Calculated properties

With r2SCAN, we obtain for Cu3LiSe4Zr [#215] a net magnetization of 0.00 Bohr magnetons per atom.

With r2SCAN+rVV10, we obtain for Cl3HfN3Ti2 [#41] a net magnetization of 0.00 Bohr magnetons per atom.

With r2SCAN+U, we obtain for FeNaO6Pd2 [#11] a density ρ of 4.89 g/cm3.

Calculations on BaFe4O7 [#176] with r2SCAN+U yield a formation energy per atom of -1.99 eV atom⁻¹.

With PBE, we obtain for B3Ce2Ir6 [#25] a density ρ of 15.35 g/cm3, a ΔE vs. competing phases of 3 meV per atom, a cohesion energy of 7.17 eV atom⁻¹ and a density of states at the Fermi level of 0.60 per eV per atom.

With PBE+U linear response, Monte Carlo, we obtain for CuF6FeLi [#3] (transition: Curie) a Curie temperature from linear response of 87 K.

With r2SCAN+U, we obtain for F17Mn6Rb5 [#71] a density ρ of 3.97 g/cm3 and a ΔE vs. competing phases of 47 meV per atom.

Calculations on BiLuO6W [#4] with HSE06 yield a formation energy per atom of -2.30 eV atom⁻¹.

With r2SCAN+rVV10, we obtain for Ta2MoSe6 [Cm] a formation energy per atom of -0.86 eV atom⁻¹.

Calculations on η-trimanganese dinitride with r2SCAN yield a net magnetization of 0.00 Bohr magnetons per atom.

Calculations on KCuMnO3 [C2/c] with r2SCAN yield an average volume per atom of 13.6 Å³/atom.

With r2SCAN+rVV10, we obtain for As2BaCaHg [#119] a net magnetization of 0.00 Bohr magnetons per atom.

With r2SCAN, we obtain for CSc2Sn [#194] a net magnetization of 0.00 Bohr magnetons per atom.

Calculations on GaTi [#141] with r2SCAN yield an average volume per atom of 16.3 Å³/atom.

Calculations on BiO6Sr2Ta [#146] with HSE06 yield an average volume per atom of 15.2 Å³/atom.

Calculations on Cl7Mn2Rb3 [#139] with a test of r2SCAN+U+rVV10's magnetic order (no splitting calculated) yield a mean altermagnetic spin-splitting energy calculated with the HSE06 hybrid functional of 0.000 eV.

Calculations on Ra6Pr2Co4O15 [Cc] with r2SCAN yield a formation energy per atom of -2.38 eV atom⁻¹.

With r2SCAN+U, we obtain for CaF6Pd [#148] a formation energy per atom of -2.54 eV atom⁻¹.

With r2SCAN, we obtain for GaMn2Rh [#59] a net magnetization of 0.00 Bohr magnetons per atom.

With r2SCAN, we obtain for VRuOs [Ama2] an average volume per atom of 13.7 Å³/atom.

Calculations on BiLi2O3 [#5] with r2SCAN yield an average volume per atom of 11.3 Å³/atom.

Calculations on Ba4Cu2ZnMoO10 [Fmm2] with a test of r2SCAN's magnetic order (no splitting calculated) yield a mean altermagnetic spin-splitting energy calculated with the HSE06 hybrid functional of 0.000 eV.

Calculations on Cs2F6LiY [#225] with HSE06 yield a calculated direct band gap of 9.52 eV, a density ρ of 4.52 g/cm3 and a ΔE vs. competing phases of 46 meV per atom.

In the lab, Mo2N (fcc, Fm-3m) shows a Young's modulus of 401 GPa (film, nanoindentation). With r2SCAN, we obtain for dimolybdenum nitride (Mo2N) [#141] a G of 92.4 GPa and a Young modulus of 253 GPa.